Calculated properties

ZrCo2P2 (I4/mmm)
functional: MACE-MPA-0 (machine-learned potential)
lowest optical phonon at the zone centre (negative if imaginary): 112.2 cm⁻¹

Ca5PdAu4 (P4/mmm)
functional: PET-OMAD-S (machine-learned potential)
lowest optical phonon at the zone centre (negative if imaginary): 32.47 cm⁻¹

RbBr2Cl (Cm)
functional: PBEsol
lowest optical phonon at the zone centre (negative if imaginary): 33.33 cm⁻¹

Mg2HgZnS4 (P3m1)
functional: PET-MAD-S 1.6+D3(BJ) (machine-learned potential)
lowest optical phonon at the zone centre (negative if imaginary): 26.34 cm⁻¹

La2WMoC3 (Cm)
functional: PET-OMAD-S (machine-learned potential)
lowest optical phonon at the zone centre (negative if imaginary): 79.14 cm⁻¹

TaNbN2 (Imm2)
functional: SevenNet-l3i5 (machine-learned potential)
lowest optical phonon at the zone centre (negative if imaginary): 123.9 cm⁻¹

PtPd5Ag4 (P4/mmm)
functional: MACE-MPA-0 (machine-learned potential)
lowest optical phonon at the zone centre (negative if imaginary): 35.32 cm⁻¹

ZrTeS4 (P2/m)
functional: rVV10
lowest optical phonon at the zone centre (negative if imaginary): 39.99 cm⁻¹

CdHg4Se3Te2 (Imm2)
functional: PET-OMat-S (machine-learned potential)
lowest optical phonon at the zone centre (negative if imaginary): 18.75 cm⁻¹

SrMg2Cu2Sn2 (R-3m)
functional: PBEsol
lowest optical phonon at the zone centre (negative if imaginary): 32.27 cm⁻¹

Fe4Co3 (I4/mmm)
functional: EAM (force field)
lowest optical phonon at the zone centre (negative if imaginary): 126.3 cm⁻¹

Sc3RuCo2Sn3 (P-62m)
functional: PBEsol
lowest optical phonon at the zone centre (negative if imaginary): 78.92 cm⁻¹

IrIn5 (I4/mcm)
functional: PET-OMat-S (machine-learned potential)
lowest optical phonon at the zone centre (negative if imaginary): 49.08 cm⁻¹

PdNb2S4Se2 (C2/m)
functional: rVV10
lowest optical phonon at the zone centre (negative if imaginary): 73.03 cm⁻¹

CdSb2 (P-3m1)
functional: PET-MAD-S 1.6 (machine-learned potential)
lowest optical phonon at the zone centre (negative if imaginary): 79.65 cm⁻¹

InAlS3 (C2/m)
functional: rVV10
lowest optical phonon at the zone centre (negative if imaginary): 47.30 cm⁻¹

Rb2OsF6 (Fm-3m)
functional: PBEsol
lowest optical phonon at the zone centre (negative if imaginary): 33.90 cm⁻¹

FePd3Au (C2/c)
functional: MACE-MPA-0 (machine-learned potential)
lowest optical phonon at the zone centre (negative if imaginary): 48.84 cm⁻¹

La4RhPd (P4/mcc)
functional: PBEsol
lowest optical phonon at the zone centre (negative if imaginary): 23.70 cm⁻¹

Mg2MnNi3 (P63/mmc)
functional: PBEsol
lowest optical phonon at the zone centre (negative if imaginary): 108.0 cm⁻¹

MgZn3Se3Te (R3m)
functional: PBEsol
lowest optical phonon at the zone centre (negative if imaginary): 32.42 cm⁻¹

SnGeSiO6 (P312)
functional: PBEsol
lowest optical phonon at the zone centre (negative if imaginary): 199.3 cm⁻¹
mean electronic relative permittivity: 4.204
long-wavelength refractive index (mean over directions): 2.050
birefringence (extraordinary less ordinary index): -0.034

MgZn5Se4Te2 (P31m)
functional: PET-OMAD-S (machine-learned potential)
lowest optical phonon at the zone centre (negative if imaginary): 45.20 cm⁻¹

Ru3NiAl6 (Amm2)
functional: PBEsol
lowest optical phonon at the zone centre (negative if imaginary): 128.6 cm⁻¹